Simulation summary

Calculations on SnCdTe$_2$ [R$\bar{3}$m] (lattice fixed to that of PbSnTe$_2$) with BEEF-vdW yield a calculated VBM–CBM gap of 0.0 eV.
With PBEsol, we obtain for CuAuSrSi$_2$ [I$\bar{4}$m2] a calculated VBM–CBM gap of 0.0 eV.
With HSE06+D3, we obtain for Sr$_2$TeBr$_2$ [R$\bar{3}$m] (uniaxially strained by +1.5% along [0001]) a calculated VBM–CBM gap of 3.7 eV.
With HISS, we obtain for InCdCuS$_3$ [Cm] a calculated VBM–CBM gap of 1.7 eV.
Calculations on ZnMg$_2$C$_3$N$_6$ [C2/m] with r²SCAN yield a calculated VBM–CBM gap of 3.5 eV.
With DD-RSH-CAM, we obtain for ScLuO$_2$BrCl [Pmm2] a calculated VBM–CBM gap of 6.9 eV.
With HSE06, we obtain for RuWTiC [P$\bar{6}$m2] a calculated VBM–CBM gap of 0.0 eV.
With r2SCAN+D3(BJ)-ATM, we obtain for TaZr$_3$C$_2$N$_2$ [R$\bar{3}$m] a calculated VBM–CBM gap of 0.0 eV.
With SCAN+rVV10, we obtain for SnGe6Si [I-4] a calculated VBM–CBM gap of 0.2 eV.
With HSE06, we obtain for Tl$_2$Se$_5$ [I4/m] a calculated VBM–CBM gap of 1.5 eV.
Calculations on ZnCo$_2$Y$_3$ [P4/mmm] with HSE06 yield a calculated VBM–CBM gap of 0.0 eV.
Calculations on AuLiH$_2$ [R$\bar{3}$m] (uniaxially strained by +1.5% along [0001]) with HSE06 yield a calculated VBM–CBM gap of 0.9 eV.